First-principles data

compound	symmetry	system	method	remark	result
CuCdGe2As4	I-4	+2.4% biaxial strain parallel to (001)	r2SCAN meta-GGA	-	volume 23.6 Å³ per atom
SrScAgTe3	P21/m	-	MACE-MPA-0+D3(BJ) (machine-learned potential)	doubtful: it relaxed to a cell whose proportions differ from the given one's by over 8%	bulk modulus 40 GPa
CrPtGa	P3m1	-	HSE06 hybrid DFT	doubtful: the cell is unstable against strain in DFT	shear modulus (Hill average) 41.96 GPa; Young's modulus (Hill average) 114.6 GPa; elastic constant C11 225.3 GPa; elastic constant C12 154.8 GPa; elastic constant C13 73.75 GPa; elastic constant C33 229.8 GPa
Mn6NiBi2	P-62m	-	HSE06 hybrid DFT	not the ground state; doubtful: it relaxed to a cell whose proportions differ from the given one's by over 8%	volume 20.8 Å³ per atom